Computed values

- chromium thiophosphate, atomically thin sheet: rVV10 calculated band gap Eg 0.7 eV
- ZrNb2N3 (#71), +2% biaxial strain in the (001) plane, other dimensions held: r2SCAN mean nearest-neighbor separation 2.230 angstrom, shortest Zr–neighbor distance in the first coordination shell 2.233 angstrom, longest Zr–X distance (X = first-shell neighbor) 2.264 angstrom
- CaH2GeO4 (#122), at 9 GPa: LDA calculated band gap Eg 4.4 eV
- MgHgH3F (Amm2), at 4 GPa: PBEsol (remark: doubtful: the gap is so narrow that the bands may be crossed or inverted) calculated direct gap Eg,dir 0.657 eV